Ti₃TcZn₂ (No. 164); DFT-r2SCAN; B_0 153 GPa
SrSm₂Se₄(112) slab (No. 122); r2SCAN+rVV10; γ_surf 0.82 J/m²
LaHgGa (P63mc); DFT-r2SCAN; enthalpy of formation -0.69 eV per atom
Hf₃BeN(023) slab (No. 63); DFT-r2SCAN; γ_surf 2.21 J/m²
K₂HgSnTe₄ (No. 121); DFT-HSE06; computed bandgap 1.10 eV
Zr₄C₃O (No. 65); RPBE; H adsorption energy (RPBE) 0.04 eV
fresnoite-type Rb₂V₃O₈; DFT-r2SCAN; shear modulus G 22 GPa; modulus of elasticity 56 GPa
HfNi₄Au (No. 216); DFT-r2SCAN (remark: the magnetic order is undecided); net spin moment 0.00 μB per atom
GdAg₃Br₆ (No. 5); r2SCAN+rVV10; volume 27.9 Å³/atom
CaNi2As2 (I4/mmm), (114) surface; RPA, on RPBE's structures; CO adsorption energy (RPA) -1.02 eV
Nb₃SeS₃ (No. 176); DFT-r2SCAN; volume 20.6 Å³/atom
Ca₃Zr₂O₇(100) slab (No. 36); r2SCAN+rVV10; semilocal IP 5.04 eV; semilocal EA 0.47 eV
FeNi₂ (No. 141); DFT-r2SCAN; enthalpy of formation -0.11 eV per atom
Mg₂Au₃(110) slab (No. 139); DFT-r2SCAN; work function Φ 4.34 eV
BiTiO₃Cl (No. 62); DFT-HSE06; computed minimum direct band gap 4.39 eV; theoretical density 5.37 g/cm³; decomposition energy ΔE_d (compound minus competing phases) 58 meV atom⁻¹
Ti₄GeSi₇ (No. 2); DFT-r2SCAN; net spin moment 0.00 μB per atom
ErRhPb (No. 189); DFT-r2SCAN; theoretical density 12.42 g/cm³; decomposition energy ΔE_d (compound minus competing phases) -56 meV atom⁻¹; total density of states (TDOS) at E_F 0.56 per eV per atom
Y₂₄ZnTa₈N₃₂ (No. 69), no spin; DFT-r2SCAN; enthalpy of formation -1.63 eV per atom
K₂GeSe₃(101) slab (No. 2); DFT-r2SCAN (remark: on (101), C next to Ge, H to Se); dissociation barrier of adsorbed CH₄ (r2SCAN) 2.58 eV; dissociative adsorption barrier of gas-phase CH₄ (r2SCAN) 2.471 eV; r2SCAN dissociative adsorption energy of CH₄ (adjacent fragments) 1.38 eV; r2SCAN TS energy for CH₄ dissociation relative to the gas-phase molecule and clean surface 2.47 eV
Bi₅Ga₂O₁₂ (No. 12); DFT-r2SCAN (remark: the magnetic order is undecided); net spin moment 0.05 μB per atom
RuNbO₄(310) slab (No. 109); DFT-r2SCAN; γ_surf 1.42 J/m²
NbRh₇ (No. 225); DFT-r2SCAN; shear modulus G 154 GPa; modulus of elasticity 389 GPa
CaZrN₂(101̄4) slab (No. 166); r2SCAN+rVV10; IP 3.50 eV
Tc₃Fe₁₃ (No. 38); DFT-r2SCAN; B_0 196 GPa